[SCAN+rVV10] Nb3VSe8 [P-6m2] (remark: doubtful: a missing or small moment may come from starting with too little spin, or none): density of states N(E) averaged over approximately EF ± 0.4 eV = 0.598 states/eV per atom, near-EF spin polarization = 4.60 %
[DFT-r2SCAN] TiCuAgF8 [P3m1], under 16 GPa (remark: doubtful): density of states N(E) averaged over approximately EF ± 0.4 eV = 0.102 states/eV per atom, maximum local spin moment = 0.823 Bohr magnetons
[DFT-PBEsol] CuIn4AlO8 [F-43m]: density of states N(E) averaged over approximately EF ± 0.4 eV = 0.425 states/eV per atom, maximum local spin moment = 0.183 Bohr magnetons
[DFT-r2SCAN] VCoFe6Pt2Ni6 [Cm] (remark: doubtful): density of states N(E) averaged over approximately EF ± 0.4 eV = 0.808 states/eV per atom, near-EF spin polarization = -58.75 %, maximum local spin moment = 3.042 Bohr magnetons
[DFT-HSE06] MgCu5S5Se [P3m1], biaxial ε∥ = -0.75%, (0001) plane: density of states N(E) averaged over approximately EF ± 0.4 eV = 0.502 states/eV per atom
[DFT-r2SCAN] Sr3Fe2SnSe9 [P-3m1]: density of states N(E) averaged over approximately EF ± 0.4 eV = 0.583 states/eV per atom, near-EF spin polarization = -2.02 %, maximum local spin moment = 2.856 Bohr magnetons
[rev-vdW-DF2] NbW2MoS8 [P3m1], +2.4% [1-100] uniaxial strain: density of states N(E) averaged over approximately EF ± 0.4 eV = 0.201 states/eV per atom
[optB88-vdW] ordered In1.5Al1.5NAs2 [P3m1]: density of states N(E) averaged over approximately EF ± 0.4 eV = 0.108 states/eV per atom